First-principles data

formula & case & functional & remark & result \\
\hline
(OH + H)/Si0.5Ge0.5(100) (Si–OH and Ge–H on each dimer, alternate sides of the row) & surface Si atom (bonded to O, Si and Ge, and to C of the adsorbate; 1.4 Å below the adsorbate-free surface's top heavy atom) beside reacted InMe3 (split into C2H6In (on Ge and O) and CH3 (on Si)), at a coverage of 0.82/nm² & r²SCAN ΔSCF on r²SCAN+rVV10 geometries & its lab check passed, but had no case like this; one random arrangement of the alloy; other products may be lower & Si 2p3/2 BE (vs. E_vac of the adsorbate-free surface, one-point calibration to experiment) 104.62 eV; EB(Si 2p3/2) − EB(substrate Si 2p3/2) 0.99 eV; initial-state Si 2p3/2 chemical shift referenced to the substrate signal 0.33 eV; Si 2p3/2 core-level shift from the substrate line (final-state part only) 0.66 eV \\
gaseous (bis(trimethylsilyl)amido)diethylindium (InEt2(hmds)) & Si atom (bonded to N and 3 C; one of 2 alike), molecule in isolation & RPBE ΔSCF on r²SCAN+rVV10 geometries & its lab check passed, but lacked some of these elements & Si 2p3/2 XPS binding energy on the vacuum scale with single-line experimental calibration 105.36 eV; XPS chemical shift of Si 2p3/2 vs. Si bonded to 4 H in SiH4(g) -1.74 eV \\
adsorbate-free (111) surface of CoSi2 with Si/Co/Si as its top three atomic layers & surface Si atom (bonded to 3 Co and 3 Si, and to F of the adsorbate; 0.1 Å below the adsorbate-free surface's top heavy atom; one of 2 alike) beside reacted XeF2 (split into Xe (with no bond to the surface) and 2 × F (on Si)), at a coverage of 0.91/nm² & RPBE ΔSCF on r²SCAN+rVV10 geometries & its lab check passed, but had no case like this; other products may be lower & Fermi-referenced Si 2p3/2 XPS binding energy calibrated to a single measured peak 99.84 eV; EB(Si 2p3/2) − EB(substrate Si 2p3/2) 0.34 eV \\
β-Si3N4(0001) termination carrying 6.0 NH2 + 6.0 NH per nm² & surface Si atom (bonded to 3 N, and to F of the adsorbate; 1.5 Å below the adsorbate-free surface's top heavy atom) beside reacted MoF6 (split into F5H2MoN (with NH2 from the slab, with no bond to the surface) and F (on Si)), at a coverage of 0.67/nm² & HSE06 ΔSCF on r²SCAN+rVV10 geometries & its lab check passed, but had no case like this; other products may be lower & Si 2p3/2 BE (vs. E_vac of the adsorbate-free surface, one-point calibration to experiment) 105.32 eV; EB(Si 2p3/2) − EB(substrate Si 2p3/2) 0.64 eV \\
pristine p(2×2)-reconstructed Si(100) with buckled dimers & surface Si atom (bonded to 3 Si, and to Al of the adsorbate; 0.1 Å below the adsorbate-free surface's top heavy atom; one of 2 alike) beside reacted AlHMe2 (split into CH4Al (on Si) and CH3 (on Si)), at a coverage of 0.85/nm² & HSE06 ΔSCF on r²SCAN+rVV10 geometries & its lab check passed, but had no case like this; other products may be lower & Si 2p3/2 BE (vs. E_vac of the adsorbate-free surface, one-point calibration to experiment) 104.08 eV; EB(Si 2p3/2) − EB(substrate Si 2p3/2) -0.22 eV \\
amorphous InGaZnO4 with 6.9 OH groups/nm² & Si atom (bonded to 2 H and 2 Cl, and to O of the surface) of intact adsorbed SiH2Cl2, at a coverage of 0.86/nm² & HSE06 ΔSCF on r²SCAN+rVV10 geometries & its lab check passed, but had no case like this; one small patch, and a learned potential made the glass; the surface is metastable, as it has a lower form; at best metastable, as a reacted form is lower & Si 2p3/2 BE (vs. E_vac of the adsorbate-free surface, one-point calibration to experiment) 107.22 eV \\
dehydrated amorphous SiO2 with strained, exposed Si sites and 1.4 free OH/nm² & surface Si atom (bonded to 4 O, and to N of the adsorbate; 1.5 Å below the adsorbate-free surface's top heavy atom) beside intact adsorbed trisilylamine, at a coverage of 0.69/nm² & HSE06 ΔSCF on r²SCAN+rVV10 geometries & its lab check passed, but had no case like this; one small patch, and a learned potential made the glass; the surface is metastable, as it has a lower form; at best metastable, as a reacted form is lower & Si 2p3/2 BE (vs. E_vac of the adsorbate-free surface, one-point calibration to experiment) 109.34 eV; EB(Si 2p3/2) − EB(substrate Si 2p3/2) 0.49 eV \\
clean NiSi(010) (Pnma setting, b the shortest axis) & surface Si atom (bonded to 4 Ni and Si, and to Cl of the adsorbate; 0.1 Å above the adsorbate-free surface's top heavy atom) beside intact adsorbed MoOCl4, at a coverage of 0.89/nm² & PBEsol ΔSCF on r²SCAN+rVV10 geometries & its lab check passed, but had no case like this; the thin slab distorts; the surface is metastable, as it has a lower form; at best metastable, as a reacted form is lower & Fermi-referenced Si 2p3/2 XPS binding energy calibrated to a single measured peak 100.01 eV; EB(Si 2p3/2) − EB(substrate Si 2p3/2) 0.24 eV \\
clean RuAl(110) & Si atom (bonded to N and 3 C) of intact adsorbed SiMe3(NMe2), at a coverage of 1.00/nm² & PBEsol ΔSCF on r²SCAN+rVV10 geometries & its lab check passed, but had no case like this; the hole is probably overscreened in this small cell & Fermi-referenced Si 2p3/2 XPS binding energy calibrated to a single measured peak 101.07 eV \\
Mo(110) with half a monolayer of O adsorbed at three-fold hollows in a (2×1) pattern & Si atom (in C3H9Si; bonded to 3 C, and to O of the surface) of reacted SiMe3(OEt) (split into C3H9Si (on O) and C2H5O (on Mo)), at a coverage of 0.89/nm² & PBEsol ΔSCF on r²SCAN+rVV10 geometries & its lab check passed, but had no case like this; other products may be lower & Fermi-referenced Si 2p3/2 XPS binding energy calibrated to a single measured peak 101.05 eV \\
Co(0001) (clean surface) & Si atom (in ClSi; bonded to Cl, and to 3 Co of the surface) of reacted Si2Cl6 (split into Cl3Si2 (on Co) and 3 × Cl (on Co)), at a coverage of 1.19/nm² & PBEsol ΔSCF on r²SCAN+rVV10 geometries & its lab check passed, but had no case like this; other products may be lower & Fermi-referenced Si 2p3/2 XPS binding energy calibrated to a single measured peak 100.08 eV \\
bare monoclinic HfO2(001) & Si atom (in C3H9Si; bonded to 3 C, and to O of the surface) of reacted SiMe3Cl (split into C3H9Si (on O) and Cl (on Hf)), coverage 0.95 per nm² & PBEsol ΔSCF on r²SCAN+rVV10 geometries & its lab check passed, but had no case like this; the surface is metastable, as it has a lower form; other products may be lower & Si 2p3/2 BE (vs. E_vac of the adsorbate-free surface, one-point calibration to experiment) 106.14 eV \\
hydroxylated α-Al2O3(0001), with 15.3 bridging OH per nm² & Si atom (in C4H12NSi; bonded to 2 H and N, and to O of the surface) of the adsorbed product of the step O-H* + SiH2(NHtBu)2 → O-SiH2(NHtBu)* + tBuNH2, coverage 0.73 per nm² & r²SCAN ΔSCF on r²SCAN+rVV10 geometries & its lab check passed, but had no case like this; the product may have lower forms & Si 2p3/2 BE (vs. E_vac of the adsorbate-free surface, one-point calibration to experiment) 105.57 eV \\
clean (001)-oriented C54 TiSi2 surface & surface Si atom (bonded to 2 Si and 4 Ti, and to C of the adsorbate; level with the adsorbate-free surface's top heavy atom) beside intact adsorbed CF3COOH, at a coverage of 0.64/nm² & RPBE ΔSCF on r²SCAN+rVV10 geometries & its lab check passed, but had no case like this; the thin slab distorts; the surface is metastable, as it has a lower form & Fermi-referenced Si 2p3/2 XPS binding energy calibrated to a single measured peak 99.45 eV; EB(Si 2p3/2) − EB(substrate Si 2p3/2) 0.37 eV \\
(0001) face of ruthenium with 25% of its hcp hollows filled by oxygen in a 2×2 superstructure & Si atom (bonded to 2 N and 2 C) of intact adsorbed SiMe2(NMe2)2, at a coverage of 0.99/nm² & PBEsol ΔSCF on r²SCAN+rVV10 geometries & its lab check passed, but had no case like this; the hole is probably overscreened in this small cell & Fermi-referenced Si 2p3/2 XPS binding energy calibrated to a single measured peak 100.98 eV \\
bare 4H-SiC(11-20) & - & PBEsol ΔSCF on r²SCAN+rVV10 geometries & - & vacuum-referenced Si 2p3/2 XPS binding energy of the interior component at a depth of roughly 5 Å (calibrated to a single measured peak) 105.57 eV; vacuum-referenced C 1s XPS binding energy of the interior component at a depth of roughly 5 Å (calibrated to a single measured peak) 288.10 eV \\